Simulation summary

Tl3Cu3V2S8 (space group C2) by r²SCAN -> b-axis electron effective mass 3.9 m0, electron effective mass in a direction tilted 12 degrees from the perpendicular to the ab plane 6.6 m0, effective mass of electrons at an angle of 12° to the crystallographic a axis 9.5 m0
C6H10GdN3O11P2 (space group C2/c) by r2SCAN+rVV10 -> electron mass 5° off the c-axis 8.3 m0, effective electron mass at 5° to the a* axis 20 m0, b-axis electron effective mass 28 m0
orthorhombic CaO5V2 (space group Pmmn, #59) by r2SCAN+U -> electron effective mass along a 1.4 m0, me*[001] 28 m0
orthorhombic Pa2Se7Y2 (space group Imm2, #44) by r²SCAN -> electron effective mass along a 1.1 m0, me*[001] 3.6 m0, b-axis electron effective mass 12 m0